{"formula": "monoclinic C9H8O", "sg": "#14", "xc": "r²SCAN+rVV10 shifted to the HSE06 gap", "calculated energy difference ΔE (absorption onset minus band gap) [eV]": 0.09, "E_onset (direct absorption, α = 10/μm) [eV]": 3.61, "589 nm absorption coefficient due to k-conserving transitions [per μm]": 0.00, "ideal PCE at 0.5 μm absorber thickness (direct transitions only) [%]": 1.0}
{"formula": "orthorhombic Mn3Co4Ge6", "sg": "#35", "xc": "DFT (r2SCAN)", "avg. Bader charge (Mn) [e]": 0.53, "avg. Bader charge (Co) [e]": -0.15, "avg. Bader charge (Ge) [e]": -0.17}
{"formula": "triclinic C8H9NO9Zn", "sg": "#2", "xc": "r²SCAN+rVV10", "elastic tensor component C24 [GPa]": -3.6, "elastic tensor component C25 [GPa]": -0.4, "elastic tensor component C26 [GPa]": 0.9, "elastic tensor component C34 [GPa]": -5.5, "elastic tensor component C35 [GPa]": -6.4, "elastic tensor component C36 [GPa]": -0.5}
{"formula": "monoclinic Cs3La2CeTe6", "sg": "#12", "xc": "hybrid DFT (HSE06)", "calculated bandgap [eV]": 2.19}